Computed values

Formula & Space group & Case & measured & Theory & Remark & Result \\
\hline
Hf1 Pt9 Sn2 & P4/mmm & - & - & BEEF-vdW & - & density of states within about 0.4 eV of the Fermi level 0.320 states/eV per atom \\
Fe4 Pt1 (1 1 0) surface & I4/m & 4.6 Å film & - & HSE06 & - & density of states within about 0.2 eV of the Fermi level 0.368 states/eV per atom; spin polarisation near the Fermi level -18.38 %; largest spin moment on one atom 3.399 μB \\
Cu6 Ni1 Pt5 & Immm & neutral platinum monovacancy (V_Pt) (site 3 of 3), 36-atom cell & - & r2SCAN & - & density of states within about 0.4 eV of the Fermi level 1.080 states/eV per atom \\
Au1 In1 Sr1 (1 0 0) surface & Pnma & 7.7 Å film & - & HSE06 & - & theoretical band gap 0.00 eV \\
La1 Si2 Sr1 Zn2 (11-20) surface & P-3m1 & 10.5 Å film & - & HISS & - & work function 3.39 eV \\
auricupride (AuCu3) & - & yttrium incorporated on the gold sublattice (Y_Au), 1 in 8 & - & r²SCAN+SOC & - & density of states within about 0.4 eV of the Fermi level 0.305 states/eV per atom \\
C1 N2 Nb2 V1 & P3m1 & - & - & HSE06 & - & density of states within about 0.4 eV of the Fermi level 0.315 states/eV per atom \\
Hf2CuGa & Fm-3m & - & - & r²SCAN-L & - & density of states within about 0.2 eV of the Fermi level 0.339 states/eV per atom; mean Fermi velocity 3.167 10⁵ m/s \\
ordered GaAs0.5Sb0.5 & Pmn2_1 & - & GaAs0.5Sb0.5 (alloy, F-43m): band gap 0.81 eV & GW (G0W0 from r²SCAN) & - & theoretical widest gap near the Fermi level 0.836 eV; theoretical gap between filled and empty levels 0.836 eV \\
Ag1 In2 Pd2 Sc1 & I4mm & - & - & MACE-MPA-0 (machine-learned potential) & - & volume 18.8 Å³ per atom \\
Al1 Ge1 Ni1 (1 1 0) surface & F-43m & 9.9 Å film & - & SG4 & doubtful: it includes the strain energy of another functional's geometry & surface energy 1.60 J/m² \\
pyrite-type SiN2 (1 1 0) surface & - & 6.3 Å film & - & HSE06 & - & theoretical band gap 1.80 eV \\
In4 Pt1 Sr1 & P2_1/m & neutral platinum monovacancy (V_Pt), 24-atom cell & - & PBEsol & - & mean outward shift of the defect site's first shell of neighbours -0.107 Å; largest shift of a host atom 0.424 Å \\
Ni1 O6 Ta2 (0 0 1) surface & P4_2/mnm & 4.5 Å film & - & PBEsol & - & ionization energy 8.09 eV \\
Cu1 Se3 Tl1 Zr1 & Cmcm & neutral selenium monovacancy (V_Se) (4-fold site), 36-atom cell & - & PBE0-1/3 & - & theoretical widest gap near the Fermi level 2.418 eV; theoretical gap between filled and empty levels 2.418 eV \\
In3 S5 Se1 Y3 & Cm & - & - & PBEsol & - & longitudinal speed of sound in a polycrystal 3.794 km/s; transverse speed of sound in a polycrystal 2.131 km/s; elastic Debye temperature 241.1 K \\
Ga2 S3 & Cmc2_1 & 2D sheet, 2 layers & - & PET-OMAD-S+D3(BJ) (machine-learned potential) & - & cleavage energy 0.49 J/m² \\
NaPoSe2 & I41/amd & (001) surface, 11.9 Å film & - & HSE06 & - & density of states within about 0.2 eV of the Fermi level 0.179 states/eV per atom \\
YPd4Zn8 & C2/m & neutral Zn vacancy (site 1 of 4), 26-atom cell, from the pure elements & - & SG4 & doubtful: it includes the strain energy of another functional's geometry & formation energy 1.23 eV \\
Fe2 Pd5 Pt1 & I4/mmm & - & - & PBEsol & - & density 12.40 g/cm³; mean distance to the nearest neighbour 2.703 Å; lattice constant a 5.405 Å; lattice constant c 7.687 Å; mean distance from Pd to its 12 nearest neighbours 2.708 Å; mean distance from Pt to its 12 nearest neighbours 2.708 Å \\
Ge1 Ni2 & P-62m & - & - & MACE-MPA-0 (machine-learned potential) & - & volume 11.9 Å³ per atom \\
Ca2MgAu3Al4 & C222 & Ga substituting for Al (site 1 of 3), 1 in 12 & - & PBEsol & doubtful: it relaxed to a cell whose proportions differ from the given one's by over 8% & density of states within about 0.4 eV of the Fermi level 0.494 states/eV per atom \\
Hf1 In1 Pd6 & P4/mmm & neutral indium monovacancy (V_In), 32-atom cell, from the pure elements & - & PBEsol+SOC & - & formation energy 3.73 eV \\
MnB & Cmcm & Co substituting for Mn, 1 in 12 & - & PBEsol+DMFT & - & largest lasting moment of a d shell in the paramagnet 1.576 μB; largest instantaneous moment of a d shell 2.364 μB \\
Co1 Fe7 & P-6m2 & - & - & EAM (force field) & - & bulk modulus 114 GPa \\
C1 Mn2 Sc1 Si2 Y1 (0 1 0) surface & Cm & 9.2 Å film & - & r²SCAN+rVV10 & - & magnetic moment 0.67 μB per atom \\
Cu2 In1 Sc2 & P4/mbm & - & - & HISS & - & density of states within about 0.2 eV of the Fermi level 0.577 states/eV per atom \\
NbTi2Si3C6 & P3m1 & neutral Nb vacancy, 48-atom cell, from the pure elements & - & r²SCAN+SOC & - & formation energy 3.78 eV \\
As6 Cu6 Hf2 Zr1 & P-31m & - & - & PBEsol & - & density of states within about 0.4 eV of the Fermi level 0.206 states/eV per atom; energy of mixing from Cu2HfAs2 and Cu2ZrAs2 in the P-3m1 structure 0.249 meV/atom \\
Co4 Fe1 Ni1 Pd2 & Cm & - & - & r2SCAN & - & mean distance from Pd to its 12 nearest neighbours 2.599 Å; mean distance from Ni to its 12 nearest neighbours 2.580 Å \\
Co3 Cu4 (1 0 0) surface & I4mm & 6.2 Å film & - & r2SCAN & - & mean distance to the nearest neighbour 2.403 Å; distance between the film's outermost nuclei 4.921 Å; shortest distance between two atoms 2.274 Å \\
Cd1 Li1 P1 Se4 & I-4 & - & - & HISS+SOC & - & theoretical band gap 3.28 eV \\